Computed values

When BaZn2P2 (Pnma) is calculated with GGA-PBE, the ΔHf is -0.72 eV atom⁻¹. We ran r²SCAN on tetragonal Mn₄K₃F₁₃ (I4/mmm, no. 139) and found that its computed band gap is 0.90 eV. We ran GGA-PBE on orthorhombic PdCl₂ (Pnnm, no. 58) and found that its average volume per atom is 32.3 A^3/atom. We ran r²SCAN on monoclinic Mo₃RbO₆S₂ (C2/m, no. 12) and found that its ρ is 3.20 g/cm^3, its energy above the convex hull of competing phases is 113 meV/atom and its cohesive energy per atom is 5.16 eV atom⁻¹.